[RS-DDH] Sr2ScNbO6 (space group Fm-3m): calculated band gap = 4.86 eV
[SG4] ordered Cd₀.₂Hg₀.₈Se₀.₄S₀.₂Te₀.₄ (space group Cm, #8): calculated band gap = 0.00 eV